Calculated properties

DFT (LDA) gives InGaAl₂O₆ (indium gallium aluminum oxide) (R3) an energy of mixing from InAlO3 and GaAlO3 in the R32 structure of 2.688 meV/atom.